Calculated properties

Q: What does DFT-LDA give for a neutral V_S center (next to 4 Cd) in Cd3Hg3S2Se4 [#156] (36-atom simulation cell)?
A: The calculated ε(lowest unoccupied) − ε(highest occupied) is 0.025 eV.